First-principles data

When rhombohedral Hf₂CN in R3̄m, no. 166 (start: PBEsol) is calculated with G₀W₀@PBEsol, the excited-electron lifetime at 2 eV from one-shot GW on top of PBEsol is 9.8 fs, the electron inelastic mean free path at 2 eV (G0W0 on top of PBEsol) is 9.7 nm, the G0W0/PBEsol hot-hole lifetime at 2 eV is 22.5 fs, the hole IMFP at 2 eV from PBEsol-based G0W0 is 12.9 nm and the electron inelastic mean free path at 5 eV (G0W0 on top of PBEsol) is 1.6 nm.

We ran G₀W₀@PBEsol on Fe2CoPd in Fm-3m and found that its excited-electron lifetime at 2 eV from one-shot GW on top of PBEsol is 1.6 fs, its electron inelastic mean free path at 2 eV (G0W0 on top of PBEsol) is 1.4 nm, its electron inelastic mean free path at 5 eV (G0W0 on top of PBEsol) is 1.1 nm, its G0W0/PBEsol hot-hole lifetime at 2 eV is 3.4 fs, its hole IMFP at 2 eV from PBEsol-based G0W0 is 0.6 nm and its ratio of majority-spin to minority-spin electron inelastic mean free paths at 2 eV (G0W0 on PBEsol) is 19.6.

We ran G₀W₀@PBEsol on orthorhombic Fe₂CoNi in Pmmm, no. 47 and found that its excited-electron lifetime at 2 eV from one-shot GW on top of PBEsol is 2.1 fs, its electron inelastic mean free path at 2 eV (G0W0 on top of PBEsol) is 1.4 nm, its electron inelastic mean free path at 5 eV (G0W0 on top of PBEsol) is 1.3 nm, its G0W0/PBEsol hot-hole lifetime at 2 eV is 3.1 fs, its hole IMFP at 2 eV from PBEsol-based G0W0 is 0.6 nm and its ratio of majority-spin to minority-spin electron inelastic mean free paths at 2 eV (G0W0 on PBEsol) is 22.4.

We ran G₀W₀@PBEsol on HgTaS2 in P63/mmc (start: PBEsol) and found that its excited-electron lifetime at 2 eV from one-shot GW on top of PBEsol is 12.8 fs, its electron inelastic mean free path at 2 eV (G0W0 on top of PBEsol) is 7.3 nm, its G0W0/PBEsol hot-hole lifetime at 2 eV is 3.5 fs, its hole IMFP at 2 eV from PBEsol-based G0W0 is 1.1 nm and its electron inelastic mean free path at 5 eV (G0W0 on top of PBEsol) is 0.8 nm.

When PtZn4 in I4/m (start: PBEsol) is calculated with G₀W₀@PBEsol, the excited-electron lifetime at 2 eV from one-shot GW on top of PBEsol is 14.6 fs, the electron inelastic mean free path at 2 eV (G0W0 on top of PBEsol) is 15.4 nm, the G0W0/PBEsol hot-hole lifetime at 2 eV is 12.8 fs, the hole IMFP at 2 eV from PBEsol-based G0W0 is 7.9 nm and the electron inelastic mean free path at 5 eV (G0W0 on top of PBEsol) is 3.8 nm.

When TaMo in Pm-3m (start: PBEsol) is calculated with G₀W₀@PBEsol, the excited-electron lifetime at 2 eV from one-shot GW on top of PBEsol is 16.7 fs, the electron inelastic mean free path at 2 eV (G0W0 on top of PBEsol) is 9.8 nm, the G0W0/PBEsol hot-hole lifetime at 2 eV is 4.4 fs, the hole IMFP at 2 eV from PBEsol-based G0W0 is 1.5 nm and the electron inelastic mean free path at 5 eV (G0W0 on top of PBEsol) is 1.4 nm.

We ran G₀W₀@PBEsol on tetragonal Fe₂Rh in I4/mmm, no. 139 and found that its excited-electron lifetime at 2 eV from one-shot GW on top of PBEsol is 2.6 fs, its electron inelastic mean free path at 2 eV (G0W0 on top of PBEsol) is 1.2 nm, its electron inelastic mean free path at 5 eV (G0W0 on top of PBEsol) is 1.3 nm, its G0W0/PBEsol hot-hole lifetime at 2 eV is 4.3 fs, its hole IMFP at 2 eV from PBEsol-based G0W0 is 0.9 nm and its ratio of majority-spin to minority-spin electron inelastic mean free paths at 2 eV (G0W0 on PBEsol) is 27.4.

When Ta2WRe in Fm-3m (start: PBEsol) is calculated with G₀W₀@PBEsol, the excited-electron lifetime at 2 eV from one-shot GW on top of PBEsol is 22.3 fs, the electron inelastic mean free path at 2 eV (G0W0 on top of PBEsol) is 12.0 nm, the G0W0/PBEsol hot-hole lifetime at 2 eV is 8.1 fs, the hole IMFP at 2 eV from PBEsol-based G0W0 is 3.2 nm and the electron inelastic mean free path at 5 eV (G0W0 on top of PBEsol) is 1.4 nm.